* porous organosilica glass (SiCOH) with Me/Si = 2/3 (simulation cell: Si₂₇C₁₈O₄₅H₅₄), reaction Si-O + H2S → Si-SH + H-O of one molecule with one Si-O bond, product of attack on a representative 1.61 Å Si–O bond, attacked Si initially coordinated by 4 O, leaving O by 2 Si at 149° to that bond: r2SCAN+rVV10 (remark: the glass is a bond-switching model) distance from the attacked Si to the leaving O 2.97 Å, distance from the attacked Si to the molecule's S 2.18 Å, distance from the molecule's S to the transferred H 2.08 Å, distance from the leaving O to the transferred H 0.98 Å